{"formula": "surface-hydroxylated m-HfO2(001) (7.6 OH_br/nm²)", "case": "F atom (in ClF2; bonded to Cl, and to Hf of the surface) of reacted ClF3 (split into ClF2 (on Hf and O) and F (on Hf)), adsorption density 0.95 nm⁻²", "xc": "HSE06 ΔSCF on r2SCAN+rVV10 geometries", "remark": "not checked against measurements; other products may be lower", "F 1s CLS relative to gas-phase ClF3 (F bonded to Cl, averaged over 3 atoms) [eV]": -3.02}
{"formula": "α-cristobalite SiO2(101) with 4.9 Si-CH3 per nm²", "case": "F atom (in C4F6; bonded to C; F-C 1.37 Å; one of 3 alike) of reacted hexafluorobutadiene (turned into C5H3F6 (with CH3 from the slab, on Si)), coverage 0.61 per nm²", "xc": "r2SCAN ΔSCF on r2SCAN+rVV10 geometries", "remark": "not checked against measurements; other products may be lower", "F 1s CLS relative to gas-phase C4F6 (F bonded to C, averaged over 6 atoms) [eV]": -2.37, "F 1s initial-state CLS relative to the F bonded to C in the free C4F6 molecule, mean of 6 such atoms [eV]": -1.53, "final-state (screening) contribution to the F 1s binding-energy shift relative to F bonded to C in gaseous C4F6, averaged over 6 such atoms [eV]": -0.84}